Calculated properties

Calculations on a freestanding nanowire (growth direction [100], diameter 0.75 nm) of Mo (Im-3m, cubic) (9 atoms/cell) with RPBE on rescaled r²SCAN geometries (remark: not checked against measurements) yield an E − E_bulk per atom at 0 K of 1.443 eV atom⁻¹ and a (E − E_bulk)/A at 0 K (A the nominal surface area) of 2.75 J/m^2.
Calculations on an isolated 1.87 nm thick (101) slab of Al2Cu (I4/mcm, tetragonal) (slab of 30 atomic layers cleaved to leave Al 0.34 Å above the underlying Cu plane on each face) with r2SCAN meta-GGA (remark: not checked against measurements) yield an E − E_bulk per atom at 0 K of 0.118 eV atom⁻¹ and a (E − E_bulk)/A at 0 K (A the nominal surface area) of 1.23 J/m^2.
With RPBE on rescaled r²SCAN geometries, we obtain for a free-standing 1.71 nm diameter [100] nanowire of NiAl (Pm-3m) (56 atoms per repeat, as Al28Ni28) (remark: not checked against measurements) an E − E_bulk per atom at 0 K of 0.326 eV atom⁻¹ and a (E − E_bulk)/A at 0 K (A the nominal surface area) of 1.83 J/m^2.
Calculations on an isolated 0.62 nm thick (111) slab of NiSi2 (Fm-3m, cubic) (slab of 6 atomic layers cleaved to leave Si 0.78 Å above the underlying Ni plane on each face) with PBEsol on rescaled r²SCAN geometries (remark: not checked against measurements) yield an E − E_bulk per atom at 0 K of 0.331 eV atom⁻¹ and a (E − E_bulk)/A at 0 K (A the nominal surface area) of 1.26 J/m^2.
Calculations on a freestanding nanowire (growth direction [100], diameter 1.74 nm) of AlCo (Pm-3m, cubic) (60-atom Al30Co30 repeat unit) with GGA-PBEsol (remark: not checked against measurements) yield an E − E_bulk per atom at 0 K of 0.446 eV atom⁻¹ and a (E − E_bulk)/A at 0 K (A the nominal surface area) of 2.77 J/m^2.
With RPBE on rescaled r²SCAN geometries, we obtain for an isolated 1.1 nm thick (111) slab of Rh (Fm-3m, cubic) (thickness of 5 atomic planes) (remark: not checked against measurements) an E − E_bulk per atom at 0 K of 0.287 eV atom⁻¹ and a (E − E_bulk)/A at 0 K (A the nominal surface area) of 1.79 J/m^2.
Calculations on an isolated 0.22 nm thick (0001) slab of Os (P63/mmc, hexagonal) (1-atom-thick layer) with RPBE on rescaled r²SCAN geometries (remark: not checked against measurements; the relaxation wasn't fully converged) yield an E − E_bulk per atom at 0 K of 2.683 eV atom⁻¹ and a (E − E_bulk)/A at 0 K (A the nominal surface area) of 3.25 J/m^2.
Calculations on a freestanding nanowire (growth direction [0001], diameter 1.22 nm) of Ru (P63/mmc, hexagonal) (37 atoms/cell) with r2SCAN meta-GGA (remark: not checked against measurements; magnetic here, unlike the bulk, perhaps spuriously) yield an E − E_bulk per atom at 0 K of 0.957 eV atom⁻¹ and a (E − E_bulk)/A at 0 K (A the nominal surface area) of 3.46 J/m^2.
With r²SCAN on rescaled PBEsol geometries, we obtain for a free-standing 1.81 nm thick (111) film of Pt (Fm-3m) (8 atomic layers) (remark: not checked against measurements) an E − E_bulk per atom at 0 K of 0.177 eV atom⁻¹ and a (E − E_bulk)/A at 0 K (A the nominal surface area) of 1.69 J/m^2.
With RPBE on rescaled r²SCAN geometries, we obtain for an isolated 0.41 nm thick (111) slab of Cu (Fm-3m, cubic) (thickness of 2 atomic planes) (remark: not checked against measurements) an E − E_bulk per atom at 0 K of 0.394 eV atom⁻¹ and a (E − E_bulk)/A at 0 K (A the nominal surface area) of 1.08 J/m^2.
With r2SCAN meta-GGA, we obtain for a free-standing 0.92 nm thick (111) film of Al (Fm-3m) (4 atomic layers) (remark: not checked against measurements) an E − E_bulk per atom at 0 K of 0.208 eV atom⁻¹ and a (E − E_bulk)/A at 0 K (A the nominal surface area) of 0.97 J/m^2.
With RPBE on rescaled r²SCAN geometries, we obtain for an isolated 0.24 nm thick (111) slab of Al3Sc (Pm-3m, cubic) (1-atom-thick layer) (remark: not checked against measurements) an E − E_bulk per atom at 0 K of 0.979 eV atom⁻¹ and a (E − E_bulk)/A at 0 K (A the nominal surface area) of 1.06 J/m^2.
Calculations on an isolated 0.74 nm thick (100) slab of AlRh (Pm-3m, cubic) (5 atomic layers, symmetric Al termination) with r2SCAN meta-GGA (remark: not checked against measurements; magnetic here, unlike the bulk, perhaps spuriously) yield a formation energy per atom relative to the bulk compound at 0 K (chemical potential of excess atoms taken from aluminum metal) of 0.369 eV atom⁻¹ and an excess energy per unit nominal surface area at 0 K with metallic aluminum as the reference for surplus atoms of 1.67 J/m^2.
With RPBE on rescaled r²SCAN geometries, we obtain for a free-standing 0.75 nm thick (110) film of CoSi2 (Fm-3m) (4 atomic layers) (remark: not checked against measurements) an E − E_bulk per atom at 0 K of 0.328 eV atom⁻¹ and a (E − E_bulk)/A at 0 K (A the nominal surface area) of 1.54 J/m^2.
Calculations on an isolated 0.77 nm thick (100) slab of Ir (Fm-3m, cubic) (thickness of 4 atomic planes) with r2SCAN meta-GGA (remark: not checked against measurements) yield an E − E_bulk per atom at 0 K of 0.742 eV atom⁻¹ and a (E − E_bulk)/A at 0 K (A the nominal surface area) of 3.20 J/m^2.
With PBEsol on rescaled r²SCAN geometries, we obtain for an isolated 0.46 nm thick (111) slab of AlMo3 (Pm-3n, cubic) (7 atomic layers, symmetric Al termination) (remark: not checked against measurements) a formation energy per atom relative to the bulk compound at 0 K (chemical potential of excess atoms taken from aluminum metal) of 1.197 eV atom⁻¹ and an excess energy per unit nominal surface area at 0 K with metallic aluminum as the reference for surplus atoms of 2.97 J/m^2.